Within r2SCAN meta-GGA, Bi<sub>2</sub>CN<sub>2</sub>O<sub>2</sub> (P-3m1, trigonal) (-2.4% (10-10) biaxial strain) is found to have an energy relative to the unstrained cell of 9.149 meV/atom and a mean in-plane stress, positive in tension of -3.761 GPa.
Within PET-OMat-S (machine-learned potential), In<sub>3</sub>GaAs<sub>2</sub>Sb<sub>2</sub> (Pmm2, orthorhombic) (+1% axial strain in the [010] direction) is found to have an energy relative to the unstrained cell of 0.587 meV/atom and a uniaxial stress, positive in tension of 0.597 GPa.
Pb4SSe2Te (C2/m) (+1.5% biaxial strain in the (001) plane, other dimensions held) was studied in GGA-PBEsol, where its energy relative to the unstrained cell equals 5.020 meV/atom and its mean in-plane stress, positive in tension equals 1.829 GPa.
post-perovskite CaPtO<sub>3</sub> ([100]–[010] shear strain: +0.75%) was studied in GGA-PBEsol, where its energy relative to the unstrained cell equals 0.173 meV/atom and its shear stress equals 0.645 GPa.
LaAuPb (P6<sub>3</sub>mc, hexagonal) ([1-100]–[0001] shear strain: +2.25%) was studied in MACE-MPA-0 (machine-learned potential), where its energy relative to the unstrained cell equals 1.570 meV/atom and its shear stress equals 0.810 GPa.
Within SevenNet-0 (machine-learned potential), TaMo<sub>7</sub> (P4/mmm, tetragonal) (uniaxially strained by -2.4% along [110], zero transverse strain) is found to have an energy relative to the unstrained cell of 9.057 meV/atom and a uniaxial stress, positive in tension of -7.709 GPa.
Within PET-OMat-S (machine-learned potential), Cu<sub>3</sub>Ag<sub>3</sub>In<sub>2</sub> (R-3m, rhombohedral) (-3% (10-10) biaxial strain) is found to have an energy relative to the unstrained cell of 11.33 meV/atom and a mean in-plane stress, positive in tension of -3.849 GPa.
PdTe5 (C2/m) (+2% biaxial strain in the (001) plane, other dimensions held) was studied in PET-OMat-S (machine-learned potential), where its energy relative to the unstrained cell equals 5.493 meV/atom and its mean in-plane stress, positive in tension equals 1.399 GPa.